Computed values

Within r²SCAN on HSE06 geometries, a nickel interstitial defect in 4H-silicon carbide (4H polytype, charge +1, spin 1/2, about Cs symmetry, nucleus: Ni with 4 C at 1.90 to 2.07 Å and 6 Si at 2.22 to 2.37 Å, part of the defect and with the most spin) (remark: not checked against measurements) is found to have a ⁶¹Ni quadrupole coupling constant of -32.5 MHz.